Calculated properties

Hf₆NbSn₂ [P-62m, no. 189]; r2SCAN meta-GGA; volume 22.0 Å³/atom
Li₃Tl₃PdO₈ [R-3m, no. 166]; r2SCAN meta-GGA; volume 12.2 Å³/atom
LaAlF₆ [R-3m, no. 166]; r2SCAN meta-GGA; volume 11.5 Å³/atom
PtCuZn₃ [C2/c, no. 15]; r2SCAN meta-GGA; volume 13.5 Å³/atom
KNbS₆ [Cc, no. 9]; r2SCAN meta-GGA; volume 24.6 Å³/atom
Rb2SrTlSb2 [Pmc21]; r2SCAN+rVV10; volume 36.7 Å³/atom
Sn₃Sb₂Se [P2₁/c, no. 14]; r2SCAN+rVV10; volume 28.0 Å³/atom
Ga2SnI6 [R3]; r2SCAN+rVV10; volume 39.9 Å³/atom
CsAgPuCl5 [C2/c]; r2SCAN+U; volume 34.5 Å³/atom
MgSn₂F₆ [P2₁/c, no. 14]; r2SCAN meta-GGA; volume 18.6 Å³/atom
La₂Rh₄CuSb₃ [P-4m2, no. 115]; r2SCAN meta-GGA; volume 20.7 Å³/atom
Ag3Zn [Pmmn]; r2SCAN meta-GGA; volume 16.4 Å³/atom
CsKBi₂O₄ [C2, no. 5]; r2SCAN meta-GGA; volume 22.4 Å³/atom
NH₄InCl₄ [I4₁/a, no. 88]; r2SCAN+rVV10; volume 18.2 Å³/atom
Ni₁₅Sb₄As [P4/mmm, no. 123]; r2SCAN meta-GGA; volume 12.3 Å³/atom
Rb₂IrH₇ [C2/c, no. 15]; r2SCAN meta-GGA; volume 15.1 Å³/atom
Cs₂VAs₂ [Ibam, no. 72]; r2SCAN+rVV10; volume 35.2 Å³/atom
Li4CuAl3O8 [R-3m]; r2SCAN meta-GGA; volume 8.1 Å³/atom
Rb₃CuS₂ [R-3c, no. 167]; r2SCAN+rVV10; volume 33.5 Å³/atom
K₅HF₄ [R-3m, no. 166]; r2SCAN meta-GGA; volume 19.4 Å³/atom
Be₂PH [Pm, no. 6]; r2SCAN meta-GGA; volume 11.1 Å³/atom
perovskite-type CdVO₃; r2SCAN+U; volume 10.7 Å³/atom
YAg₂Al [Fm-3m, no. 225]; r2SCAN meta-GGA; volume 19.6 Å³/atom
Sr₃CaPt₂ [C2/m, no. 12]; r2SCAN meta-GGA; volume 34.6 Å³/atom
Ca₃Pd₉B₂As [P-3m1, no. 164]; r2SCAN meta-GGA; volume 17.1 Å³/atom
RbLaPuCl6 [P-31c]; r2SCAN+rVV10; volume 34.7 Å³/atom
HfTiPd14 [P4/mmm]; r2SCAN meta-GGA; volume 15.2 Å³/atom
Cs₂GaH₅ [I4mm, no. 107]; r2SCAN meta-GGA; volume 21.1 Å³/atom
BaAgIn₂ [R3m, no. 160]; r2SCAN meta-GGA; volume 31.2 Å³/atom
TiTaNi14 [P4/mmm]; r2SCAN meta-GGA; volume 11.2 Å³/atom
YPd₅As [P4/mmm, no. 123]; r2SCAN meta-GGA; volume 16.9 Å³/atom
Na3InF6 [R-3]; r2SCAN meta-GGA; volume 14.0 Å³/atom